InSbS3 (P3m1), on the lattice of InSbSe3 by HSE06+D3(BJ) -> computed band gap 1.19 eV